Simulation summary

| formula | space group | system | functional | remark | result |
|---|---|---|---|---|---|
| LiNbO3-type ZnSnO3 | R3c | electrons | PBEsol on HSE06 bands | - | drift mobility μ_a along a at T = 300 K 250 cm2/V·s; 300 K charge-carrier drift mobility parallel to the c-axis 220 cm2/V·s |
| ilmenite-type zinc metatitanate | R-3, rhombohedral | holes | PBEsol on HSE06 bands | Along at least one direction, the mobility isn't converged; The power factor isn't converged with the carriers' mesh of wavevectors | drift mobility μ_a along a at T = 300 K 12 cm2/V·s; 300 K charge-carrier drift mobility parallel to the c-axis 12 cm2/V·s |
| AgCd2InS4 | I-42m, tetragonal | holes | PBEsol on HSE06 bands+SOC | - | drift mobility μ_d at T = 300 K 40 cm2/V·s; weighted mobility (T = 300 K) 38 cm2/V·s; diffusivity D (T = 300 K) 1.0 cm²/s; τ_m(300 K) 22 fs; acoustic phonon contribution to resistivity (to the nearest 5%) 5; conductivity effective mass m*_c at T = 300 K 0.96 m0 |
| Li2TaNbO6 | R3 | holes | PBEsol on HSE06 bands+SOC | The conductivity mass isn't shown to be converged with the carriers' mesh of wavevectors; Along at least one direction, the mobility isn't converged | 300 K charge-carrier drift mobility parallel to the c-axis 5.0 cm2/V·s |
| 2H-molybdenum(IV) sulfide | P63/mmc, hexagonal | conduction electrons | PBEsol on HSE06 bands+SOC | The mobility isn't shown to be converged with the carriers' mesh of wavevectors | drift mobility μ_d at T = 300 K 140 cm2/V·s; weighted mobility (T = 300 K) 720 cm2/V·s; diffusivity D (T = 300 K) 3.6 cm²/s; τ_m(300 K) 52 fs; conductivity effective mass m*_c at T = 300 K 0.65 m0; total density-of-states effective mass at 300 K 3.0 m0 |
| cubic gallium monoarsenide | - | conduction electrons | PBEsol on HSE06 bands | - | drift mobility μ_d at T = 300 K 13000 cm2/V·s; weighted mobility (T = 300 K) 210 cm2/V·s; diffusivity D (T = 300 K) 340 cm²/s; τ_m(300 K) 520 fs; acoustic phonon contribution to resistivity (to the nearest 5%) 15; conductivity effective mass m*_c at T = 300 K 0.069 m0 |
| Ge2SeS | P21/m, monoclinic | holes | PBEsol on HSE06 bands | - | drift mobility μ_d at T = 300 K 25 cm2/V·s; weighted mobility (T = 300 K) 38 cm2/V·s; diffusivity D (T = 300 K) 0.65 cm²/s; τ_m(300 K) 13 fs; acoustic phonon contribution to resistivity (to the nearest 5%) 15; conductivity effective mass m*_c at T = 300 K 0.89 m0 |
| CaPdF4 | I4/mcm | electrons | PBEsol on HSE06 bands | The power factor isn't converged with the carriers' mesh of wavevectors; At their thermal speed the carriers would travel less than 0.5 nm between collisions, so transport in bands, which the calculation assumes, doesn't hold | drift mobility μ_a along a at T = 300 K 2.4 cm2/V·s; 300 K charge-carrier drift mobility parallel to the c-axis 6.6 cm2/V·s |
| tetragonal platinous sulfide | - | conduction electrons | PBEsol on HSE06 bands+SOC | Along at least one direction, the mobility isn't converged | drift mobility μ_a along a at T = 300 K 280 cm2/V·s; 300 K charge-carrier drift mobility parallel to the c-axis 670 cm2/V·s |
| ferroelectric orthorhombic zirconium oxide | - | conduction electrons | PBEsol on HSE06 bands+SOC | - | drift mobility μ_a along a at T = 300 K 4.1 cm2/V·s; drift mobility along the b axis at 300 K 4.1 cm2/V·s; 300 K charge-carrier drift mobility parallel to the c-axis 8.1 cm2/V·s |
| 2H delafossite silver aluminium oxide | - | holes | PBEsol on HSE06 bands | - | drift mobility μ_d at T = 300 K 6.3 cm2/V·s; weighted mobility (T = 300 K) 450 cm2/V·s; diffusivity D (T = 300 K) 0.16 cm²/s; τ_m(300 K) 9.5 fs; acoustic phonon contribution to resistivity (to the nearest 5%) 25; conductivity effective mass m*_c at T = 300 K 2.6 m0 |
| Zn8TeSe7 | F-43m, cubic | conduction electrons | PBEsol on HSE06 bands | - | drift mobility μ_d at T = 300 K 750 cm2/V·s; weighted mobility (T = 300 K) 38 cm2/V·s; diffusivity D (T = 300 K) 19 cm²/s; τ_m(300 K) 62 fs; acoustic phonon contribution to resistivity (to the nearest 5%) 0.00; conductivity effective mass m*_c at T = 300 K 0.14 m0 |
| anatase (titanium(IV) oxide) | - | conduction electrons | PBEsol on HSE06 bands | The power factor isn't converged with the carriers' mesh of wavevectors | drift mobility μ_a along a at T = 300 K 260 cm2/V·s; 300 K charge-carrier drift mobility parallel to the c-axis 42 cm2/V·s |
| GaAlSb2 | P-4m2, tetragonal | holes | PBEsol on HSE06 bands+SOC | - | drift mobility μ_d at T = 300 K 670 cm2/V·s; weighted mobility (T = 300 K) 210 cm2/V·s; diffusivity D (T = 300 K) 17 cm²/s; τ_m(300 K) 130 fs; acoustic phonon contribution to resistivity (to the nearest 5%) 25; conductivity effective mass m*_c at T = 300 K 0.35 m0 |
| orthorhombic beryllium silicon nitride | - | holes | PBEsol on HSE06 bands | Along at least one direction, the mobility isn't converged | drift mobility μ_d at T = 300 K 76 cm2/V·s; weighted mobility (T = 300 K) 250 cm2/V·s; diffusivity D (T = 300 K) 2.0 cm²/s; τ_m(300 K) 68 fs; conductivity effective mass m*_c at T = 300 K 1.6 m0; total density-of-states effective mass at 300 K 2.2 m0 |
| stannite Cu2ZnGeS4 | I-42m | electrons | PBEsol on HSE06 bands+SOC | - | drift mobility μ_a along a at T = 300 K 840 cm2/V·s; 300 K charge-carrier drift mobility parallel to the c-axis 940 cm2/V·s |